{"formula": "ordered MnS0.5Se0.5", "sg": "C2/m", "case": "under uniaxial strain of +1.6% in the [001] direction", "xc": "PBEsol", "lattice constant a [Å]": 6.266, "lattice constant b [Å]": 3.646, "lattice constant c [Å]": 6.444, "density [g/cm³]": 5.301, "mean distance to the nearest neighbour [Å]": 2.544, "shortest distance from S to its first shell of neighbours [Å]": 2.510}
{"formula": "ordered Na0.5Li0.5Se", "sg": "P-6m2", "xc": "PET-OMat-S (machine-learned potential)", "volume [Å³/atom]": 23.0}
{"formula": "KCdSb", "sg": "P4/nmm", "xc": "PET-MAD-S 1.6 (machine-learned potential)", "lowest optical phonon at the zone centre (negative if imaginary) [cm⁻¹]": 49.60}
{"formula": "Pb2TiRuO6", "sg": "I4/m", "xc": "r2SCAN", "volume [Å³/atom]": 12.2}
{"formula": "ZrGe2SiO8", "sg": "Cmm2", "xc": "PBEsol", "lowest optical phonon at the zone centre (negative if imaginary) [cm⁻¹]": 52.51}
{"formula": "FePtPdNi", "sg": "Pmmm", "case": "uniaxially strained by +2% along [010], zero transverse strain", "xc": "WC", "density of states within about 0.2 eV of the Fermi level [states/eV per atom]": 0.867, "mean Fermi velocity [10⁵ m/s]": 3.109, "spin polarisation near the Fermi level [%]": -53.63, "largest spin moment on one atom [μB]": 3.177}
{"formula": "RuCo2Si6", "sg": "P-3m1", "case": "at p = 5 GPa", "xc": "PBE", "density of states within about 0.2 eV of the Fermi level [states/eV per atom]": 0.348}
{"formula": "LiCrS2", "sg": "C2/m", "xc": "PBEsol", "calculated band gap [eV]": 0.79}
{"formula": "MgPbTi2O6", "sg": "I4mm", "xc": "PBE", "volume [Å³/atom]": 13.7}
{"formula": "ordered Ge0.2Si0.8", "sg": "Imma", "case": "in the unit cell of SnSi4", "xc": "PBE", "hole mass (harmonic mean over directions) [m_e]": 0.148}
{"formula": "BaAlSn", "sg": "P-6m2", "xc": "PBEsol", "volume [Å³/atom]": 31.2}
{"formula": "HfZr3O8", "sg": "I-42m", "xc": "HSE06@PBE", "calculated band gap [eV]": 6.20}